First-principles data

[DFT-PBEsol] trigonal cesium cerium iodide (Cs2CeI6) (No. 164): isotropic shear modulus μ (Hill approximation) = 3.93 GPa, Young's modulus (Voigt–Reuss–Hill average) = 10.49 GPa, stiffness matrix element C11 = 20.91 GPa, stiffness matrix element C12 = 8.02 GPa, stiffness matrix element C13 = 5.28 GPa
[HSE06+D3(BJ)] monoclinic hafnium titanium tin sulfide (Hf2Ti2SnS10) (No. 12), (100) biaxial strain, ε = +1.6%: calculated energy band gap = 1.26 eV
[DFT-PBEsol] Mg2TiNbIr2Zn2 (P-4m2): calculated energy band gap = 0.00 eV
[EAM (force field)] MoWCo4Ni2 (Cmmm), +1.2% biaxial strain in the (010) plane (remark: doubtful: it relaxed to a cell whose proportions differ from the given one's by over 8%): average volume per atom = 12.2 Å^3/atom
[r2SCAN-L] FePt3Ni2 (P1), P1 order: calculated energy band gap = 0.00 eV
[DFT (r2SCAN)] orthorhombic InCuSbO4 (No. 74): average volume per atom = 13.6 Å^3/atom
[AM05] hexagonal Co6BGa2 (No. 189), alternating spin-up and spin-down (0001) planes (remark: doubtful: it includes the strain energy of another functional's geometry): E − E(FM start) = 57.53 meV per Co atom
[DFT-PBEsol] cubic intermetallic ZrIn6 (No. 225): density of states N(E) averaged over approximately EF ± 0.2 eV = 0.514 states/eV per atom
[MS2] hexagonal molybdenum iridium silicide (MoIrSi) (No. 189): calculated energy band gap = 0.00 eV
[PET-OMAD-S (machine-learned potential)] orthorhombic magnesium indium germanide (Mg3In2Ge3) (No. 71): bulk modulus B0 = 49 GPa
[DFT-PBEsol] tetragonal intermetallic YAu2GaAl (No. 129), ε_biax = +1.6% in the (001) plane, all other strains zero: density of states N(E) averaged over approximately EF ± 0.2 eV = 0.488 states/eV per atom, average of the two in-plane principal stresses (tension taken as positive) = 3.404 GPa
[DFT-PBEsol] RbCoF3 (P4/mmm), on the lattice of KCoF3 (remark: doubtful: it relaxed to a cell whose proportions differ from the given one's by over 8%): net magnetization = 0.00 μB per atom
[PET-MAD-S 1.6 (machine-learned potential)] trigonal intermetallic Ag2Au2Sn (No. 156): average volume per atom = 21.0 Å^3/atom
[DFT-PBEsol] orthorhombic thallium vanadium fluoride (TlVF8) (No. 38), uniaxial strain ε = +1% along [001]: average volume per atom = 13.5 Å^3/atom
[DFT (r2SCAN)] monoclinic C5H5Cl3Ti (No. 11), under 0.5 GPa pressure: directional harmonic mean hole mass ⟨1/mh*⟩⁻¹ = 3.545 m0
[SOGGA] rhombohedral intermetallic La2LuNi9 (No. 166): density of states N(E) averaged over approximately EF ± 0.4 eV = 1.012 states/eV per atom